DFT results

DFT (r2SCAN) predicts that the lithium thallium mercury selenide LiTlHgSe$_2$ (space group I$\bar{4}$m2, #119) has an energy of formation of -0.65 eV/atom.
DFT (r2SCAN) gives the zirconium platinum arsenide ZrPtAs (space group F$\bar{4}$3m, #216) (non-spin-polarized) an energy of formation of -0.83 eV/atom.
DFT (PBE) gives intermetallic Sr$_3$Ir$_4$Zn$_8$ (space group I4/mmm, #139) an energy of formation of -0.26 eV/atom.
r2SCAN+U predicts that serrabrancaite (MnPO$_4$·H$_2$O) has an energy of formation of -1.96 eV/atom.
DFT (r2SCAN) predicts that the rubidium tungsten bromide Rb$_3$W$_2$Br$_9$ (space group R3m, #160) has an energy of formation of -1.20 eV/atom.
r2SCAN+rVV10 predicts that the strontium lead sulfide SrPb$_3$S$_4$ (space group Pm$\bar{3}$m, #221) has an energy of formation of -1.13 eV/atom.
r2SCAN+D4 gives (SF2)(N3S3F3) (space group P1) an energy of formation of -0.56 eV/atom.
DFT (r2SCAN) predicts that the thorium vanadium oxide ThV$_2$O$_7$ (space group P6$_3$/mmc, #194) has an energy of formation of -3.02 eV/atom.
DFT (r2SCAN) gives Ca$_2$H(BH$_4$)$_3$ (space group Pm, #6) an energy of formation of -0.37 eV/atom.
DFT (PBE) gives Pb2SiO4 (space group P-421m) an energy of formation of -1.78 eV/atom. Experiment gives Pb2SiO4 (phase not stated) a formation enthalpy of -1363.1 kJ/mol, or -2.0182 eV/atom (298 K).
DFT (r2SCAN) gives Sn$_2$PI (space group R$\bar{3}$m, #166) an energy of formation of -0.11 eV/atom.
r2SCAN+U gives the manganese rhenium fluoride MnReF$_6$ (space group R3, #146) an energy of formation of -2.49 eV/atom.
r2SCAN+rVV10 predicts that cesium chloride (space group Amm2, #38) has an energy of formation of -2.31 eV/atom. As measured, CsCl (II) has a formation enthalpy of -433 kJ/mol, or -2.244 eV/atom (298 K).
DFT (PBE) predicts that Gd$_2$CSe (space group P6$_3$/mmc, #194) has an energy of formation of -1.10 eV/atom.
DFT (r2SCAN) predicts that NaLu$_2$TaO$_4$F$_4$ (space group I$\bar{4}$2m, #121) has an energy of formation of -3.66 eV/atom.
r2SCAN+D4 gives IrTeI (space group P$\bar{3}$, #147) an energy of formation of -0.20 eV/atom.